We ran r²SCAN on pyrochlore Ho2Ge2O7 and found that its E_compound − E_competing phases is -51 meV/atom.
When Ga8Mg3As10 (P3m1) is calculated with r²SCAN, the E_compound − E_competing phases is 50 meV/atom.
We ran r²SCAN on MoNa8K7C16 (Pm) and found that its E_compound − E_competing phases is 264 meV/atom.
We ran r²SCAN on RhCu6La7O21 (R-3) and found that its E_compound − E_competing phases is 7 meV/atom and its density of states at the Fermi level is 0.07 per eV per atom.
We ran r2SCAN+rVV10 on CsRbWMo2Tc3Sb3Se3 (P21/m) and found that its E_compound − E_competing phases is 50 meV/atom, its cohesive energy (E_coh) is 4.67 eV atom⁻¹ and its density of states at the Fermi level is 0.31 per eV per atom.
When Cu12Cd6Si5As2Te11S12 (P1) is calculated with r2SCANh (remark: with spin-orbit coupling), the E_compound − E_competing phases is 91 meV/atom.
We ran r²SCAN on Ni2Pr2Li (P4/mbm) and found that its E_compound − E_competing phases is 43 meV/atom and its density of states at the Fermi level is 0.74 per eV per atom.
When Cu2BiTbO2S2 (P4mm) is calculated with HSE06 (remark: with spin-orbit coupling), the E_compound − E_competing phases is 49 meV/atom.
When Ru4SrCsAs4 (P4/mmm) is calculated with r²SCAN, the E_compound − E_competing phases is -9 meV/atom.
We ran r2SCAN+rVV10 on Sn7HfMg8Ag8K8O32 (P1) and found that its E_compound − E_competing phases is 14 meV/atom and its cohesive energy (E_coh) is 4.59 eV atom⁻¹.
We ran r2SCAN+U on IrV3O9 (P63/mmc) and found that its E_compound − E_competing phases is 23 meV/atom.
We ran r2SCAN+rVV10 on Sc2AgNaO4 (P-3m1) and found that its E_compound − E_competing phases is 1 meV/atom.
We ran r²SCAN on Ga2Be11Pd13 (P4/mmm) and found that its E_compound − E_competing phases is 20 meV/atom and its density of states at the Fermi level is 0.35 per eV per atom.
When Hf6Be24Pb5SrO42 (P31m) is calculated with r²SCAN (remark: with spin-orbit coupling), the E_compound − E_competing phases is 33 meV/atom.
When OsTeSe (P2_13) is calculated with r2SCAN+rVV10, the E_compound − E_competing phases is 20 meV/atom.
When ScFeSr2O5 (Pmc2_1) is calculated with r2SCAN+U, the E_compound − E_competing phases is 15 meV/atom.
When Mo2MgO7 (Pa-3) is calculated with r²SCAN, the E_compound − E_competing phases is 18 meV/atom.
We ran r²SCAN on Ba2ZnB2O6 (C2/m) and found that its E_compound − E_competing phases is 19 meV/atom.
When Bi2Ba2O5 (Pbam) is calculated with r²SCAN (remark: with spin-orbit coupling), the E_compound − E_competing phases is 41 meV/atom.
We ran r²SCAN on Hg2AgBS4 (I-42m) and found that its E_compound − E_competing phases is 40 meV/atom.
When KNbTeO6 (Ima2) is calculated with r²SCAN, the E_compound − E_competing phases is -65 meV/atom.
When ordered Cs0.5Rb0.5SnI2.5Br0.5 (Pmc2_1) is calculated with r2SCAN+rVV10, the E_compound − E_competing phases is 17 meV/atom.
We ran r²SCAN on Sn16MoGe15Si31As (P1) and found that its E_compound − E_competing phases is 167 meV/atom and its cohesive energy (E_coh) is 3.98 eV atom⁻¹.
We ran r²SCAN on CrHg3O5 (P3) and found that its E_compound − E_competing phases is 63 meV/atom.
When TiLaN2 (Pmmn) is calculated with r²SCAN, the E_compound − E_competing phases is 22 meV/atom and the density of states at the Fermi level is 0.39 per eV per atom.
When Zr30In4BCBi18 (P31m) is calculated with r²SCAN (remark: with spin-orbit coupling), the E_compound − E_competing phases is 27 meV/atom.
When Zn13Mg10Cu2Te24 (Pm) is calculated with r²SCAN, the E_compound − E_competing phases is 33 meV/atom.
We ran r²SCAN on BiPbKTeO6 (P2_1) and found that its E_compound − E_competing phases is 14 meV/atom.
When Zr8Ge8Sb2AsTe5 (Cmm2) is calculated with r²SCAN, the E_compound − E_competing phases is 28 meV/atom and the density of states at the Fermi level is 0.21 per eV per atom.
We ran r²SCAN on ordered Na0.5Li0.5CaLuSiO4F2 (I4_1/acd) and found that its E_compound − E_competing phases is 40 meV/atom.
We ran r²SCAN on GaTl2Hf4N2 (P-6m2) and found that its E_compound − E_competing phases is 114 meV/atom.
When Hg2AgCsSi2Te6 (P-1) is calculated with r2SCAN+rVV10, the E_compound − E_competing phases is 12 meV/atom.